Calculated properties

MgCoNi [Amm2, no. 38] by r²SCAN → nearest neighbours (Co–Co) 2.31 Å, nearest neighbours (Ni–Ni) 2.36 Å, nearest neighbours (Co–Ni) 2.38 Å, nearest neighbours (Mg–Ni) 2.76 Å
SrCu₃Au₂ [P6/mmm, no. 191] by r²SCAN → interband ε2 (0.5 eV) 76, interband ε2 (0.75 eV) 31, interband ε2 (1 eV) 17, interband ε2 (1.25 eV) 17, interband ε2 (1.5 eV) 14, interband ε2 (2 eV) 9.1
Sr₂Fe₂O₅ [Pbam, no. 55] by r²SCAN+U → elastic constant (C11) 202 GPa, elastic constant (C12) 60.7 GPa, elastic constant (C13) 96.4 GPa, elastic constant (C22) 179 GPa, elastic constant (C23) 123 GPa, elastic constant (C33) 176 GPa
Ge2Te2S [Cmc21] by r²SCAN+rVV10 → mean interband ε2 from 800 to 2500 nm 29
Cs₃TeO₃F₃ [R3, no. 146] by HSE → calculated band gap 4.78 eV
Pd₃IrTe₈ [C2/m, no. 12], 193Ir Mössbauer spectroscopy by r²SCAN+rVV10 → isomer shift against Ir metal (Ir) -0.64 mm/s
Zr5HgIn4 [P4/mmm] by r²SCAN → interband ε2 (0.5 eV) 46, interband ε2 (0.75 eV) 32, interband ε2 (1 eV) 25, interband ε2 (1.25 eV) 19, interband ε2 (1.5 eV) 16, interband ε2 (2 eV) 16
La₂Be₂O₅ [C2/c, no. 15] by r²SCAN → quadrupole coupling size (Be) 0.384 MHz, highest NQR line (Be) 0.196 MHz
Cs₂MoSe₄ [Pnma, no. 62] by r²SCAN+rVV10 → mean Bader charge (Cs) 0.81 e, mean Bader charge (Mo) 1.32 e, mean Bader charge (Se) -0.73 e
Bi₄Sb₃Te [Pm, no. 6] by r²SCAN+rVV10 → calculated band gap with spin-orbit coupling 0.00 eV
IrPt2Cu [R-3m] by r²SCAN → unscreened plasma energy of free electrons 6.14 eV, least unscreened plasma energy over polarisations 4.35 eV, plasmonic quality −ε1/ε2 at 633 nm 0.87, sunlight absorbed by an opaque piece 22 %, daylight through a 10 nm film 17 %, width of hyperbolic range 0.00 eV
C12H12F6N2O4Si [P21/c] by r²SCAN+rVV10 → field gradient Vzz (N) 1.95 ×10²¹ V/m², field gradient's asymmetry (N) 0.66, quadrupole coupling size (N) 0.964 MHz, highest NQR line (N) 0.882 MHz, field gradient Vzz (Si) 1.48 ×10²¹ V/m², field gradient's asymmetry (Si) 0.95
BaMg3In2 [P63/mmc] by r²SCAN → quadrupole coupling size (In) 102 MHz, highest NQR line (In) 17.0 MHz
YbBiO4 [P2/c] by HSE → calculated band gap 1.93 eV
Ba₂CoRhGa₆ [R3̄m, no. 166] by r²SCAN → field gradient Vzz (Ba) -4.68 ×10²¹ V/m², field gradient's asymmetry (Ba) 0.00, quadrupole coupling size (Ba) 26.7 MHz, highest NQR line (Ba) 13.4 MHz, field gradient Vzz (Co) -2.32 ×10²¹ V/m², field gradient's asymmetry (Co) 0.14
TaNbNi [Ima2, no. 46] by r²SCAN → elastic constant (C44) 63.0 GPa, elastic constant (C55) 86.3 GPa, elastic constant (C66) 86.5 GPa